DFT results

compound  system  theory  remark  ΔBE (O 1s, same atom, with defect minus without) [eV]
amorphous Al₂O₃ film on amorphous InGaZn₄O₇  O atom (bonded to 2 Al at 1.74 to 1.76 Å and 1 Zn at 1.93 Å; bonded to the added Zn; 3.1 Å into the amorphous Al2O3 from the interface) at Zn on Al's site (charge -1; 2.1 Å into the amorphous Al2O3 from the interface) in a stack  r²SCAN ΔSCF on HSE06 geometries  atoms' shifts narrowly missed their lab check; one small model of the interface  -1.14